DFT results

1. SiH(CH3)3* → SiH(CH3)2* + CH3* on Ru(0001) precovered with 9.8 O atoms/nm², 1.02 nm² of surface per periodic cell: harmonic transition-state theory on optB88-vdW//rev-vdW-DF2 (remark: the same calculation in rev-vdW-DF2 missed its lab check on clean surfaces' barriers; the barrier may be too high, as the path starts above the reactants' lowest state; the layer rearranges into a higher form than its reference, and a lower one may exist; DFT didn't follow the whole path; may be too fast, as any rise to the separated fragments isn't counted) log10 of the forward rate coefficient in s⁻¹ at 200 °C -7.3, log10 of the forward rate coefficient in s⁻¹ at 300 °C -4.2, log10 of the forward rate coefficient in s⁻¹ at 400 °C -2.0
2. baddeleyite-type HfO2, C_{O}-Lu_{Hf} complex, lowest-energy structure taken separately for each charge: HSE06 hybrid DFT (remark: the supercell may bias an open shell's anisotropy; its two charges lie on unlike sites or axes; not checked against measurements) (+3/+2) charge transition level above the VBM at -1.5% hydrostatic volume change 2.556 eV, (+3/+2) charge transition level above the VBM at +1.5% hydrostatic volume change 2.812 eV, Fermi level above E_V at which the stable charge state changes between +3 and +2, with -2% biaxial strain in the (001) plane 2.645 eV, Fermi level above E_V at which the stable charge state changes between +3 and +2, with +2% biaxial strain in the (001) plane 2.723 eV, defect level E(+3/+2) − E_v, uniaxially stressed along [100] to -1% strain 2.704 eV, defect level E(+3/+2) − E_v, uniaxially stressed along [100] to +1% strain 2.658 eV
3. Al(CH3)2Cl adsorbed on the Ni-precovered (22.4 nm⁻²), Al/Ni-terminated (110) surface of NiAl, 0.94 nm² of surface per periodic cell: rev-vdW-DF2 (remark: this method missed its lab check on clean surfaces; the surface itself rearranges; the program warned about an electronic state; the layer rearranges into a higher form than its reference, and a lower one may exist) ΔE_ads (negative for stable adsorption) -2.33 eV, adsorption energy difference from the bare surface (positive if weaker) -1.17 eV
4. baddeleyite (O2Zr), As_{O} defect, O site in a shell of 3 Zr, mean radius 2.09 Å, charge states +6 and +5 with net moments of 1 μB and 0 μB respectively, the +5 state being metastable: r2SCAN meta-GGA (remark: it has rearranged away from the named sites; one charge is never the lowest (negative U); an unsure charge correction; the host also self-traps holes; from an extrapolated curve; such barriers missed their lab check, and real ones can be far lower) activation barrier for capture of a hole at charge +5, Marcus model 0.16 eV
5. amorphous oxide with a metal composition of In:Ga:Zn = 3:2:1, O atom (bonded to 1 In and 2 Ga; 2.78 Å from the defect) at an O vacancy holding two H (charge +2; as one H on metal and a hydroxyl; the missing O was bonded to 2 In and 1 Ga; nearest metals In at 2.0 Å, In at 2.1 Å, Ga at 2.8 Å, Ga at 3.0 Å and Ga at 3.4 Å): r2SCAN meta-GGA (remark: not checked against measurements; a learned potential made the glass; without the cell's charged background, about 0.2 eV higher per unit of positive charge; with the core hole its sign may differ) initial-state contribution to the O 1s binding energy shift from the average over O atoms in the defect-free film 0.42 eV, O 1s binding energy shift in the initial-state approximation, relative to the same atom without the defect -0.11 eV
6. NH2/NH-terminated β-Si3N4(0001) with 6.0 NH2 nm⁻² and 6.0 NH nm⁻², C atom (in a molecule with no bond to the surface; bonded to 2 H, N and C; one of 4 alike) of intact adsorbed Hf(NEtMe)4, adsorbed at an areal density of 0.67/nm²: PBEsol ΔSCF on r²SCAN+rVV10 geometries (remark: not checked against measurements) C 1s binding energy shift relative to C bonded to 2 H, N and C in gas-phase Hf(NEtMe)4 -0.56 eV
7. Ge, Al_{Ge}-S_{Ge} complex, at the measured lattice, charge 0, spin 1/2, about C3v symmetry, nucleus: Ge with 4 Ge at 2.45 Å, 7.92 Å from the atom with the most spin, mean of 6 alike: HSE06 hybrid DFT (remark: the cell is far too small for this state; sensitive to the k-mesh) net unpaired spin inside the atomic Voronoi polyhedron 0.008 electrons, integrated s spin density inside the atomic PAW sphere 0.003 electrons, p contribution to the site's PAW-sphere spin magnetisation 0.001 electrons
8. Mg at the Σ9 symmetric tilt GB in bcc Mo with boundary plane (221) and tilt axis [1-10], solute concentration per unit boundary area: 1.12 nm⁻²: r2SCAN meta-GGA (remark: this method missed its lab check) minimum segregation energy over all sites, relative to the most stable bulk Mo site (negative if bound) -0.93 eV
9. nitrogen vacancy near the Si3N4/Si(001) interface, 2.1 Å deep in a-Si3N4, measured from interface 1: TASK (remark: one site in one model; one charge is only metastable; the defect moves or rebonds away from this site; the same calculation in HSE06 missed its lab check) defect level (+1/0) above E_V of silicon 1.55 eV, defect level (+1/-1) above E_V of silicon 1.36 eV
10. elementary step AlH(CH3)2* → Al(CH3)2* + H* on RuAl(100) (Al termination) with PF3 pre-adsorbed at 1.9 per nm², 1.07 nm² of surface per periodic cell: rev-vdW-DF2 (remark: this method puts whole depositions too far uphill; it may split as it lands) energy of reaction with all species adsorbed separately 0.42 eV
11. carbon on the oxygen site with added hydrogen near the interface of a-HfO2 on a-In2O3, 2.3 Å deep in a-In2O3, measured from interface 1: HSE06 hybrid DFT (remark: one site in one model; shallow levels aren't counted; the passivant doesn't stay bonded at the defect; includes a wider rearrangement of the stack; its depth differs with its charge) stable defect charge from VBM to CBM of amorphous In2O3 7 e
12. W(110) with no preadsorbed species, band of the C-H stretch of CH bonded to two C and W (the highest in wavenumber of 3 such; 2 modes per cell) at the reacting site after the step aniline → NHPh* + H* (aniline dissociates at a bond to H), cell covering 1.1 square nanometres: DFT (PBEsol) (remark: the product may have lower forms) ⟨d⟩ of the stretching bonds 1.095 Å
13. (110) surface of silicon with one F atop every top-layer Si atom, etch step (*Si)SiF3 + Cl(g) → *Si• + SiClF3(g) (Cl• breaking the last Si-Si back bond; once the site has reacted with 2 F2), simulation cell with a 1.25 nm² cross-section parallel to the surface: transition-state theory on HSE06-D3(BJ)//r²SCAN+rVV10 with a ωB97M-V cluster correction (remark: r2SCAN+rVV10 missed its lab check on barriers; a barrierless path may exist; semilocal DFT tends to lower or remove radicals' barriers; without the halogen atom's spin-orbit coupling) log10 of the rate in s⁻¹ at which a free site reacts over the barrier with the gas at 1 Torr, 25 °C -2.2, log10 of the rate in s⁻¹ at which a free site reacts over the barrier with the gas at 1 Torr, 250 °C 0.7, log10 of the rate in s⁻¹ at which a free site reacts over the barrier with the gas at 1 Torr, 600 °C 2.2
14. HfO4Zr in Pc, Cr_{Hf} defect, polar orthorhombic phase, Hf and Zr in alternate (001) planes, charge -2, spin 2, about C1 symmetry, nucleus: O with 1 Cr at 2.05 Å, 1 Hf at 2.07 Å and 1 Zr at 2.07 Å, 2.05 Å from the atom with the most spin: r²SCAN on HSE06 geometries (remark: in a test radical the isotropic part was over 25% off the all-electron value) Fermi contact hyperfine coupling a_iso of ¹⁷O 1.24 MHz, axial component of the ¹⁷O hyperfine tensor, (A∥ − A_iso)/2 0.53 MHz
15. Ge on one top-plane Si site of the Si-terminated C49-TiSi2(021) surface, axis setting a < c < b: BEEF-vdW on rescaled rev-vdW-DF2 geometries (remark: the same calculation in rev-vdW-DF2 missed its lab check on pure metals; the real surface would probably be partly covered by its own adatoms) substitution energy of Ge for Si relative to bulk Ge and bulk Si -0.31 eV, energy change on moving the impurity to this site from an equivalent site 5.4 Å below the surface -0.69 eV
16. α-cristobalite SiO2(101) with 4.9 single silanols per nm², reaction In-O-H* + SiCl4 → In-O-SiCl3* + HCl (next cycle's ligand exchange; following O-H* + InMe3 → O-InMe2* + CH4 and then O-InMe2* + H2O → O-InMe(OH)* + CH4 and then O-InMe(OH)* + H2O → O-In(OH)2* + CH4; the grafted In is bonded to one O and one OH of the surface), 1.63 nm² cell: RPBE//r²SCAN+rVV10 (remark: not checked against measurements; other bonds change too; the starting surface has a lower form) ΔE_rxn (separated reactants → separated products) -0.24 eV, net energy change for adsorption plus surface reaction, starting from separated reactants and excluding product desorption -0.25 eV, energy of desorption of the volatile reaction product 0.01 eV